PBEsol on r²SCAN+rVV10 geometries gives a free-standing (-111) film of 6 cation layers cut from monoclinic (P21/c) HfO2 (bare, doped with 1 La for Hf and 1 F for O per 44 Å² cell, dopants in the middle layers) (remark: not checked against measurements) a solution energy (taking up hexagonal La2O3 and HF and giving off monoclinic HfO2 and H2O) of 0.289 eV per La and an absolute change in vacuum-level offset upon doping of 0.38 eV.

PBEsol on r²SCAN+rVV10 geometries predicts that an isolated slab with 6 metal-atom layers built from bulk ferroelectric Pca21 Hf₀.₅Zr₀.₅O₂ in the (001) orientation (polar axis c, Hf and Zr in alternate planes, 1×2 cell, with 2 × (OH⁻ added on the positive face and H⁺ added on the negative face), doped with 1 La for Hf and 1 interstitial H per 53 Å² cell, dopants in the outermost cation layer at the polarization's negative face) (remark: not checked against measurements) has a doping reaction energy (reactants: H₂O and hexagonal La₂O₃, by-product: monoclinic HfO₂) of -2.033 eV per La.